Computed values

zinc-blende InP, O substitutional on P, 1 × 10²⁰ cm⁻³ neutral defects, each with 1 unpaired spin, at 300 K within the RTA / r²SCAN + T-matrix and Boltzmann transport (remark: this method missed its lab check; leaves out scattering by the defect's spin or reorientation) / phonon frequency (below which 50% of the heat is carried): 1.4 THz / phonon mean free path (below which 50% of the heat is carried): 490 nm